Simulation summary

## tungsten selenide (WSe2), isolated sheet, on the lattice of WS2
GGA-PBEsol results
computed smallest direct gap: 2.093 eV